ordered ZnTe0.25Se0.25S0.5 [Pm], (2,2) superlattice
functional: SevenNet-l3i5 (machine-learned potential)
formation energy per atom: -0.7 eV atom⁻¹

ordered In0.5Ga0.5Se, two-dimensional structure, 180°-twisted bilayer, Se-on-In stacking
functional: PBEsol+D3(BJ)
remark: doubtful
ionisation energy: 5.6 eV

ordered InI0.5Br0.5 [Amm2], (1,1) superlattice
functional: DFT (r2SCAN)
harmonic mean of the directional hole effective masses: 0.302 m0

ordered In0.5Al0.5N [Cm]
functional: HSE06@PBE
calculated Eg: 2.3 eV
observed: In0.5Al0.5N (alloy, wurtzite, P63mc): optical gap = 2.56 eV (film, sputtered on sapphire, degenerate n-type 10^20-10^21 cm-3, Burstein-Moss shifted)